near-interface Sn_Ga in an a-Al2O3/a-InGa3Zn2O8 stack, z = 0.7 Å into a-InGa3Zn2O8 (z = 0 at interface 1), bonding neighbors: 4 O; HISS (remark: one site in one model; one charge is only metastable; the glass itself may hold the carrier; the same calculation in HSE06 missed its lab check); (+1/0) charge transition level above the VBM of amorphous InGa3Zn2O8 4.04 eV